Calculated properties

Calculations on the point defect In_Si in CsCl-type iron monosilicide (1 in 16) with DFT (r2SCAN) yield an a of 2.752 Å, a mean dopant-site bond length (CN = 8) of 2.480 Å and a volumetric strain based on volume per atom of 2.708 %.

Calculations on Ga4AlP4As (I-4m2) with DFT (r2SCAN) yield an a of 3.891 Å and a unit-cell edge length c of 27.46 Å.

Calculations on Ba8Ir4CuAu3 (R3m, no. 160) with PET-OMat-S (machine-learned potential) yield a volume per atom of 39 Å³ per atom.

Calculations on HfMo11Ge4 (Cc) (far pair) with DFT (r2SCAN) yield a shortest Hf···Hf pair distance d_min of 4.646 Å.

Calculations on the neutral point defect O_i in Sr3Al2Hf3O12 (R3, no. 146) (40-atom cell, from the pure elements) with hybrid DFT (HSE06) (remark: doubtful: the cells may differ in a second way, such as a distortion that only some of them made, so their differences needn't come from the stated change) yield an E_f of 0.2 eV.

Calculations on the neutral point defect Va_Hf in Hf2Mo4CN5 (C2, no. 5) (36-atom cell) with hybrid DFT (HSE06) yield a density of electronic states g(E) within roughly 0.4 eV on either side of the Fermi level of 0.232 states/eV per atom.

With DFT-PBEsol, we obtain for Ru substituting for Fe in FeSi2 (P4/mmm) (1 in 8) a substitution energy of 0.3 eV.

With PET-OMat-S (machine-learned potential), we obtain for the (001) surface of LiFeSn2O6 (C2/c) (11.0 Å film) (remark: not the ground state) a surface energy of 1.0 J/m2.

Calculations on the point defect Sb_Te (site 4 of 4) in ordered Hg0.25Zn0.75Te (P1, no. 1) (1 in 16) with DFT (LDA) yield a calculated largest E_g near the Fermi energy of 0.542 eV and a calculated highest occupied to lowest unoccupied eigenvalue gap of 0.000 eV.

Calculations on the neutral point defect Va_Ni in C15 PrNi2 (24-atom cell, Ni-rich) with PET-OMat-S (machine-learned potential) yield an E_f of 1.6 eV.

With DFT (r2SCAN), we obtain for the point defect Zr_Ti in TiV3In2C2 (P3m1, no. 156) (1 in 4) a density of electronic states g(E) within roughly 0.4 eV on either side of the Fermi level of 0.593 states/eV per atom.

Calculations on the neutral point defect Rb_i in Rb2KCu3As2 (R-3m, no. 166) (32-atom cell, from the pure elements) with hybrid DFT (HSE06) (remark: doubtful: it includes the strain energy of another functional's geometry) yield an E_f of 2.7 eV.

Calculations on LaRu2GeN (Cmcm) with DFT (r2SCAN) yield an a of 3.958 Å, a b of 11.32 Å and a unit-cell edge length c of 7.270 Å.

Calculations on the point defect Ge_Ga in ordered YCu2Ga0.5Al1.5 (P-4m2, no. 115) (1 in 4) with DFT (r2SCAN) yield a density of electronic states g(E) within roughly 0.4 eV on either side of the Fermi level of 0.436 states/eV per atom.

With hybrid DFT (HSE06), we obtain for dihafnium nitride (Hf2N) (Pnnm, no. 58) a density of electronic states g(E) within roughly 0.4 eV on either side of the Fermi level of 0.333 states/eV per atom.

With DFT (r2SCAN), we obtain for the (110) surface plane of CuSnSbSe3 (P2_1/m, no. 11) (10.7 Å film) (remark: doubtful: it includes the strain energy of another functional's geometry) a surface energy of 0.1 J/m2.